DFT results

Compound & Symmetry & Functional & Result \\
\hline
rhombohedral Co$_{3}$Y$_{2}$Si & R-3m, #166 & DFT (r2SCAN) & spectral width of the indefinite-permittivity range 0.00 eV; average interband contribution to Im(ε) in the 800–2500 nm range 45 \\
monoclinic NpSrRb$_{2}$O$_{4}$ & P2/m, #10 & r2SCAN+U & magnetic moment on the neptunium atom 2.59 μB \\